compound  case  theory  remark  result
Bi at the fcc Cu Σ13 (320)[001] symmetric tilt boundary  one solute atom per 0.69 nm²  r2SCAN meta-GGA  only its sign was checked against measurements  Rice-Wang change in the work of separation per solute atom (negative if embrittling) (solute left where the cleavage finds it) -1.54 eV; change in the work of separation per area (solute left where the cleavage finds it) -0.36 J/m²
Co_Ni at the (111) twin boundary of MnP-type NiSi  one solute atom per 1.14 nm²  RPBE  not checked against measurements; the cut leaves faces that lie above the crystal's plain ones  Rice-Wang change in the work of separation per solute atom (negative if embrittling) (solute at its most stable site on either fracture surface) 0.07 eV